DFT results

Ru₂VO₆ (P4₂/mnm)
functional: LDA
density of states within about 0.4 eV of the Fermi level: 0.613 states/eV per atom

AlTa2W8 (C2/m)
functional: r2SCAN
density of states within about 0.4 eV of the Fermi level: 0.556 states/eV per atom
shear modulus (Hill average): 111.4 GPa
Young's modulus (Hill average): 293.7 GPa
Poisson's ratio (Hill average): 0.318
longitudinal speed of sound in a polycrystal: 4.905 km/s
transverse speed of sound in a polycrystal: 2.532 km/s

ZrNbW₄Cr₂N₄ (I4mm), +1.2% uniaxial strain along [001]
functional: r2SCAN
density of states within about 0.4 eV of the Fermi level: 0.349 states/eV per atom
uniaxial stress, positive in tension: 4.995 GPa

Hf₃Mo₄N₇ (C2/m), on the lattice of Hf3V4N7
functional: HSE06
density of states within about 0.4 eV of the Fermi level: 0.337 states/eV per atom

Os9O10 (P-1)
functional: PBEsol
density of states within about 0.4 eV of the Fermi level: 0.606 states/eV per atom
shear modulus (Hill average): 71.85 GPa
Young's modulus (Hill average): 195.7 GPa
Poisson's ratio (Hill average): 0.362
longitudinal speed of sound in a polycrystal: 4.800 km/s
transverse speed of sound in a polycrystal: 2.232 km/s

Mn₃Al₂B₂ (Cmmm), spins alternating (001) planes
functional: LDA
density of states within about 0.4 eV of the Fermi level: 0.737 states/eV per atom
largest spin moment on one atom: 1.206 μB

Ta₄Ru₂NiAl₉ (P4mm), -1.5% biaxial strain in the (001) plane
functional: HSE06
density of states within about 0.4 eV of the Fermi level: 0.477 states/eV per atom
energy relative to the unstrained cell: 4.875 meV/atom
mean in-plane stress, positive in tension: -3.369 GPa

Ag₂P₂O₇ (C2/m)
functional: PBEsol
density of states within about 0.4 eV of the Fermi level: 0.307 states/eV per atom

LiZrCoPb (P4222)
functional: r²SCAN+rVV10
density of states within about 0.4 eV of the Fermi level: 0.397 states/eV per atom
spin polarisation near the Fermi level: -8.58 %
largest spin moment on one atom: 1.303 μB
energy relative to the F-43m order: 135.7 meV/atom

Ta3WTi2C6 (P-3m1)
functional: WC
density of states within about 0.4 eV of the Fermi level: 0.332 states/eV per atom

Zr₂IrCo (R3̄m)
functional: PBEsol+SOC
density of states within about 0.4 eV of the Fermi level: 0.761 states/eV per atom
largest spin moment on one atom: 1.120 μB
largest orbital moment on one atom, in size: 0.061 μB

CaGaAl (P63/mmc)
functional: optB88-vdW
density of states within about 0.4 eV of the Fermi level: 0.412 states/eV per atom

Au₃AgIn₃Sb₂ (F222)
functional: HSE06
density of states within about 0.4 eV of the Fermi level: 0.264 states/eV per atom

MgGeSe3 (Pnma)
functional: AM05
density of states within about 0.4 eV of the Fermi level: 0.326 states/eV per atom

L12 CrPd₃ (Pm3̄m), +0.8% biaxial strain in the (001) plane
functional: PBEsol
density of states within about 0.4 eV of the Fermi level: 1.159 states/eV per atom
largest spin moment on one atom: 3.035 μB
energy relative to the unstrained cell: 1.092 meV/atom
mean in-plane stress, positive in tension: 1.529 GPa

P₉Se₄S₂ (P1̄)
functional: r2SCAN
density of states within about 0.4 eV of the Fermi level: 0.223 states/eV per atom

TaMoCN (P3m1), P3m1 order with 12% unlike pairs
functional: PBEsol
density of states within about 0.4 eV of the Fermi level: 0.320 states/eV per atom

Ta₆VFe (Cmmm)
functional: PBEsol
density of states within about 0.4 eV of the Fermi level: 0.992 states/eV per atom
spin polarisation near the Fermi level: 0.36 %
largest spin moment on one atom: 0.282 μB
energy relative to the I4/mmm order: -7.327 meV/atom

Cr₃Mo₃Sn₂ (R3̄)
functional: r2SCAN
density of states within about 0.4 eV of the Fermi level: 0.767 states/eV per atom

PdCo₂PtGe₂ (Amm2), at 1.5 GPa
functional: HSE06
density of states within about 0.4 eV of the Fermi level: 0.272 states/eV per atom
largest spin moment on one atom: 1.782 μB

ErPtSb (P4₂/mmc)
functional: PBEsol
density of states within about 0.4 eV of the Fermi level: 1.976 states/eV per atom
spin polarisation near the Fermi level: -77.85 %
largest spin moment on one atom: 2.483 μB
energy relative to the F-43m order: 287.4 meV/atom

CuIn₃ (P3m1)
functional: PBEsol
density of states within about 0.4 eV of the Fermi level: 0.407 states/eV per atom

VSn2TaTe7Se (Pm), at 4 GPa
functional: LDA
density of states within about 0.4 eV of the Fermi level: 0.509 states/eV per atom

C₄H₁₀N₂Se₄ (P2₁/c)
functional: r²SCAN+D3(BJ)
density of states within about 0.4 eV of the Fermi level: 0.116 states/eV per atom